a shorted capacitor of wurtzite Al0.67Sc0.33N (0001) between Rh(111) electrodes, 8 cation planes thick, ordered alloy with zigzag chains of the rarer cation, fcc Rh strained to fit the film, abrupt single-domain model, at the interface that the polarization points toward
functional: r2SCAN+rVV10
remark: not checked against measurements
density of atomic contacts across the interface between film-side Al and electrode-side Rh: 15.7 per nm²
min. contact length (film Al to electrode Rh): 2.52 Å
mean interfacial bond length between film Al and electrode Rh: 2.75 Å
density of atomic contacts across the interface between film-side Sc and electrode-side Rh: 14.5 per nm²
min. contact length (film Sc to electrode Rh): 2.63 Å
mean interfacial bond length between film Sc and electrode Rh: 3.10 Å